Calculations on the (10-11) face of Fe7Pt6 [R-3m, no. 166] (4.1 Å film) with r²SCAN yield a density of states within about 0.2 eV of the Fermi level of 0.892 states/eV per atom, a spin polarisation near the Fermi level of -61.47 % and a largest spin moment on one atom of 3.311 μB. Calculations on HfZr2CN2 [I4/mmm, no. 139] with GGA-PBEsol yield a density of states within about 0.2 eV of the Fermi level of 0.262 states/eV per atom. Calculations on the (10-11) face of V2Mo3 [R-3m, no. 166] (3.6 Å film) with GGA-PBEsol yield a surface energy of 3.27 J/m². With HSE, we obtain for a neutral Cs vacancy in CsRbLa2O4 [P-6m2] (32-atom cell) (remark: doubtful: the k-mesh, or the interpolation on it, may be too coarse) a computed widest gap near the Fermi level of 4.384 eV. Calculations on an atomically thin sheet of Ge4SSe3 [Cmc21, no. 36] (2 layers) with rev-vdW-DF2 yield a hole mass (harmonic mean over directions) of 0.280 m_e. Calculations on Ca4GeTe3Se2 [P1, no. 1] with vdW-DF3-opt2 (remark: doubtful: it includes the strain energy of another functional's geometry) yield an energy of mixing from Ca4GeSe5 and Ca4GeTe5 in the I4 structure of 24.14 meV/atom. Calculations on neutral Co_Si in CoNi3Si8 [Fmmm, no. 69] (24-atom cell) with DFT-LDA yield a density of states within about 0.4 eV of the Fermi level of 0.342 states/eV per atom, a spin polarisation near the Fermi level of -20.51 %, a net spin moment of the cell of 1.958 μB and a largest spin moment on one atom of 1.374 μB. With HSE12, we obtain for the (010) face of ZrMnP [Pnma, no. 62] (5.4 Å film) a net magnetic moment of 1.06 μB per atom. With GGA-PBEsol, we obtain for Zr_Nb (site 4 of 4) in Nb15Rh [Pm-3m, no. 221] (1 in 30) a substitution energy of 0.29 eV. With GGA-PBEsol, we obtain for the (11-20) face of Ge6SiC [R3m, no. 160] (7.6 Å film) a surface energy of 0.82 J/m². Calculations on Al substituting for Ge in Pt2Ge [I4/mmm] (1 in 8) with SCAN+rVV10 yield a density of states within about 0.4 eV of the Fermi level of 0.284 states/eV per atom. Calculations on the (100) face of Mg3ZnAl [C2/m, no. 12] (10.4 Å film) with OFR2 yield a work function of 3.41 eV. Calculations on Bi_Pb (site 3 of 3) in Pb5CdS6 [C2/m, no. 12] (1 in 15) with BEEF-vdW yield a computed widest gap near the Fermi level of 1.057 eV and a computed gap between filled and empty levels of 0.000 eV. Calculations on an atomically thin sheet of Mn3PtS8 [R-3m, no. 166] (1 layer) with rVV10 yield an ionization potential of 6.10 eV. Calculations on neutral K_Cs in Cs2KIrH6 [Fm-3m, no. 225] (40-atom cell) with RS-DDH yield a computed widest gap near the Fermi level of 4.889 eV and a computed gap between filled and empty levels of 4.889 eV. With r²SCAN, we obtain for the (110) face of ZrAuZn2 [Fm-3m, no. 225] (6.7 Å film) a density of states within about 0.2 eV of the Fermi level of 0.548 states/eV per atom.